1. BiPdSe (P213): DFT (r2SCAN) share of sunlight that a flat surface absorbs 46 %, plasmonic quality −ε1/ε2 at 633 nm 0.00, reflectance at 633 nm 51 %
2. HfRb2Se3 (R-3): r2SCAN+rVV10 net magnetic moment 0.00 μB per atom
3. AuCrSeS (R3m): DFT (r2SCAN) volume 20.8 Å³ per atom
4. BiLaSb2O8 (C2): r2SCAN+rVV10 formation energy -2.11 eV per atom
5. B-V2O5 (C2/c): DFT (r2SCAN) density 4.23 g/cm³, energy above competing phases 47 meV/atom, cohesive energy 5.79 eV/atom [experiment: V2O5 (orthorhombic, Pmmn): density = 3.35 g/cm³ (theoretical density), cohesive energy = 3802 kJ/mol (atomization energy at 0 K)]
6. As4S (Pmma): r2SCAN+rVV10 net magnetic moment 0.00 μB per atom
7. Be2Ti2Ge (Cmmm): DFT (r2SCAN) density 4.87 g/cm³, energy above competing phases 109 meV/atom, cohesive energy 4.56 eV/atom, states at Fermi level 0.40 per eV per atom
8. Tl5Li3Sb (P6_3/mcm): DFT (r2SCAN) width of the hyperbolic range of photon energy 0.00 eV, chroma C* 1, lightness L* 88, redness a* 0.00, yellowness b* 1, least plasma energy over polarisations 4.31 eV
9. Ga2Cu2Te3Se (C2): hybrid DFT (HSE06) theoretical least direct gap 1.28 eV
10. Ta3N4 (Pm-3m): DFT (PBEsol) net magnetic moment 0.00 μB per atom
11. Sc2Se3 (C2/m): DFT (r2SCAN) volume 24.2 Å³ per atom
12. Cu2CdSiSe4 (Pmn21): hybrid DFT (HSE06) theoretical least direct gap 1.57 eV
13. T2-MgAl2C2 (P-3m1): DFT (r2SCAN) formation energy -0.19 eV per atom
14. BaAuSb (P63/mmc), wavelength: 633, thickness: 10: DFT (r2SCAN) share of sunlight that a flat surface absorbs 58 %, share of daylight that a film 10 nm thick passes 24 %, width of the hyperbolic range of photon energy 0.00 eV
15. pyrite-type PtAs2: hybrid DFT (HSE06) theoretical least direct gap 1.44 eV
16. BaLi5 (P6/mmm): DFT (PBEsol) net magnetic moment 0.00 μB per atom
17. TaPbS2 (R-3m): DFT (r2SCAN) formation energy -0.89 eV per atom
18. Hf3SrS6 (C2/m): DFT (r2SCAN) width of the clear window above the lowest plasmon 1.06 eV, width of the hyperbolic range of photon energy 1.13 eV, chroma C* 23, lightness L* 45, redness a* 1, yellowness b* -23
19. SrICl3 (R3m), wavelength: 1550: at 1550 nm, r2SCAN carried to HSE06's gap by Miller's rule largest phase-matched effective d at 1550 nm 0.46 pm/V, phase-matched d²/n³ at 1550 nm 0.06 pm²/V², powder's d at 1550 nm 3.51 pm/V, d for like polarisations at 1550 nm in the best direction 8.58 pm/V
20. KH2F3 (Immm): DFT (r2SCAN) (remark: without LO-TO splitting) highest zone-center phonon frequency 2775 cm⁻¹
21. LiZn2GaO4 (I-42m): hybrid DFT (HSE06) formation energy -1.81 eV per atom
22. NbLiCs2S4 (P-1): r2SCAN+rVV10 formation energy -1.48 eV per atom
23. Cu3HoI6 (Pmn2_1): DFT (r2SCAN) volume 34.2 Å³ per atom
24. Rb2CdCr2O8·2H2O (P-1): r2SCAN+rVV10 volume 13.4 Å³ per atom